Relaxed structures from a DFT study of the reaction O-ZrCl(OH)2* + H2O → O-Zr(OH)3* + HCl (co-reactant's ligand exchange; following O-H* + ZrCl4 → O-ZrCl3* + HCl and then O-ZrCl3* + H2O → O-ZrCl2(OH)* + HCl and then O-ZrCl2(OH)* + H2O → O-ZrCl(OH)2* + HCl; the grafted Zr is bonded to one O and one OH of the surface) on α-cristobalite SiO2(101) with 4.9 single silanols per nm²

They can include metastable forms, forms that only their symmetry keeps from distorting, and reference structures, such as a clean host or a free molecule. Many lattices were held, and may come from another functional. Learned potentials proposed many of the starting structures, and made any amorphous part.

A slab (18 H, 67 O, 32 Si and 1 Zr atoms), relaxed in r2SCAN+rVV10 with the first 40 atoms held:
118
Lattice="12.8567 0 0 -2.0524 12.6918 0 0 0 25" pbc="T T F"
H 7.08 2.814 6
H 3.353 5.987 6
H -0.375 9.16 6
H 8.755 12.333 6
H 1.73 0.184 6.474
H 10.859 3.357 6.474
H 7.132 6.53 6.474
H 3.405 9.703 6.474
O 5.86 1.102 7.332
O 2.133 4.275 7.332
O 11.262 7.448 7.332
O 7.535 10.621 7.332
Si 6.589 2.542 7.355
Si 2.862 5.715 7.355
Si -0.866 8.888 7.355
Si 8.264 12.061 7.355
Si 2.254 0.294 7.843
O 9.266 0.518 7.774
Si 11.383 3.467 7.843
O 5.539 3.691 7.774
Si 7.656 6.64 7.843
O 1.812 6.864 7.774
Si 3.929 9.813 7.843
O 10.942 10.037 7.774
O 0 2.816 7.898
O 9.129 5.989 7.898
O 5.402 9.162 7.898
O 1.675 12.335 7.898
Si 5.232 0.017 8.345
O 2.383 1.84 8.29
Si 1.505 3.19 8.345
O 11.512 5.013 8.29
Si 10.634 6.363 8.345
O 7.785 8.186 8.29
Si 6.907 9.536 8.345
O 4.058 11.358 8.29
O 7.806 2.577 8.414
O 4.078 5.75 8.414
O 0.351 8.923 8.414
O 9.48 12.096 8.414
Si 9.109 1.721 8.849
Si 1.649 8.063 8.849
Si 10.78 11.238 8.85
O 10.409 2.677 8.866
Si 5.378 4.893 8.854
O 6.68 5.849 8.865
O 2.952 9.021 8.867
O -0.773 12.193 8.866
O 5.243 0.661 9.828
O 1.546 3.841 9.819
O 10.639 7.012 9.824
O 6.924 10.157 9.836
O 8.946 1.132 10.348
O 5.187 4.315 10.35
O 1.441 7.458 10.332
O 10.573 10.662 10.342
O 0.108 2.167 11.224
Si 4.583 0.426 11.279
Si 0.882 3.59 11.262
O 9.197 5.38 11.278
Si 9.994 6.79 11.285
O 5.469 8.526 11.31
Si 6.292 9.915 11.297
O 1.772 11.69 11.266
O -0.146 4.789 11.594
O 8.994 8.006 11.642
O 5.287 11.146 11.638
O 3.581 1.628 11.653
Si 9.461 1.384 11.864
Si 5.688 4.525 11.877
Si 1.949 7.658 11.855
Si -1.754 10.868 11.858
O -0.294 10.209 12.036
O 10.918 0.754 12.136
O 7.153 3.882 12.093
O 3.415 7.023 12.067
O 9.565 2.95 12.211
O 2.095 9.228 12.207
O -1.599 12.435 12.223
O 5.818 6.089 12.255
Si 1.241 10.595 12.346
O 5.779 0.45 12.383
Si 12.475 1.117 12.364
O 2.035 3.611 12.395
Si 8.686 4.3 12.377
O 11.179 6.788 12.385
Si 4.942 7.438 12.405
O 7.45 9.957 12.42
Si -0.372 5.91 12.746
Si 5.076 12.333 12.7
O 8.396 0.619 12.829
Si 3.36 2.771 12.794
O 4.647 3.751 12.844
O 0.907 6.9 12.834
Si 8.798 9.129 12.803
O 10.059 10.136 12.847
O -0.141 1.788 13.831
O 1.483 11.191 13.821
O 8.821 4.898 13.877
O 5.194 8.003 13.896
H 0.77 1.755 14.163
O 3.019 2.126 14.236
H 9.709 5.108 14.194
O -0.709 5.189 14.164
O 4.761 11.665 14.192
H -0.376 4.293 14.296
O 8.656 8.49 14.28
H 7.876 7.95 14.443
H 4.594 8.6 14.394
H 5.292 10.9 14.46
H 3.718 1.636 14.728
Zr 2.685 11.396 15.355
O 4.985 0.685 15.512
H 5.763 1.248 15.495
O 3.842 9.719 15.544
H 3.611 9.115 16.258
O 1.61 11.053 16.91
H 1.04 11.271 17.645
